Calculated properties

r2SCAN predicts that a neutral Rh vacancy in WMoRh2 [I4/mmm] (32-atom cell) has a mean radial displacement of the defect's first coordination shell (positive outward) of -0.035 Å and a maximum host-atom displacement of 0.090 Å.
r2SCAN predicts that the neutral oxygen vacancy (site 4 of 4) in Zn₂GeSi₂O₈ [P-1] (26-atom cell) has a mean radial displacement of the defect's first coordination shell (positive outward) of -0.071 Å and a maximum host-atom displacement of 0.217 Å.
r2SCAN gives the neutral scandium vacancy (site 1 of 5) in Y₃Sc₅N₈ [Cm] (32-atom cell) a mean radial displacement of the defect's first coordination shell (positive outward) of 0.190 Å and a maximum host-atom displacement of 0.220 Å.
r2SCAN predicts that the neutral gallium vacancy in MgGaSnN₃ [Cc] (36-atom cell) has a mean radial displacement of the defect's first coordination shell (positive outward) of 0.212 Å and a maximum host-atom displacement of 0.263 Å.
r2SCAN gives the neutral silicon vacancy (site 4 of 4) in Ti₄RuNi₃Si₄ [Pm] (24-atom cell) a mean radial displacement of the defect's first coordination shell (positive outward) of -0.072 Å and a maximum host-atom displacement of 0.223 Å.
r2SCAN gives a neutral zirconium-on-iridium antisite defect in Zr₄IrGa [I422] (24-atom cell) a mean radial displacement of the defect's first coordination shell (positive outward) of 0.087 Å and a maximum host-atom displacement of 0.094 Å.
r2SCAN gives the neutral tantalum vacancy in TaNb₅As₃P₃ [Imm2] (48-atom cell) a mean radial displacement of the defect's first coordination shell (positive outward) of -0.048 Å and a maximum host-atom displacement of 0.074 Å.
HSE06 predicts that the neutral oxygen vacancy (4-fold site) in SrMgS₂O₈ [R-3] (48-atom cell) has a mean radial displacement of the defect's first coordination shell (positive outward) of -0.089 Å and a maximum host-atom displacement of 0.369 Å.